First-principles data

With DFT-r2SCAN, we obtain for monoclinic Au₂PdSr₈ in C2/m (remark: metallic, and in good metals electrons carry most of the heat) a ratio of bulk modulus to shear modulus of 2.42, a P-wave velocity VP of 2.79 km/s, a transverse elastic wave velocity vt of 1.44 km/s, an average sound speed v_avg of 1.61 km/s, a Debye characteristic temperature of 138 K and a minimal lattice thermal conductivity (k_min) of 0.26 W/mK.

Calculations on rutile-type CrO₂ with r²SCAN+U yield a ratio of bulk modulus to shear modulus of 2.06, a P-wave velocity VP of 9.05 km/s, a transverse elastic wave velocity vt of 4.91 km/s, an average sound speed v_avg of 5.48 km/s, a Debye characteristic temperature of 771 K and a minimal lattice thermal conductivity (k_min) of 2.3 W/mK.

With DFT-r2SCAN, we obtain for orthorhombic Rh₄TaMg₃ in Pmmm (remark: metallic, and in good metals electrons carry most of the heat) a ratio of bulk modulus to shear modulus of 2.00, a P-wave velocity VP of 5.18 km/s, a transverse elastic wave velocity vt of 2.84 km/s, an average sound speed v_avg of 3.16 km/s, a Debye characteristic temperature of 381 K and a minimal lattice thermal conductivity (k_min) of 0.99 W/mK.

Calculations on tetragonal SnAgMg₂ in P4/mmm with DFT-r2SCAN (remark: metallic, and in good metals electrons carry most of the heat) yield a ratio of bulk modulus to shear modulus of 4.58, a P-wave velocity VP of 3.64 km/s, a transverse elastic wave velocity vt of 1.50 km/s, an average sound speed v_avg of 1.70 km/s, a Debye characteristic temperature of 183 K and a minimal lattice thermal conductivity (k_min) of 0.49 W/mK.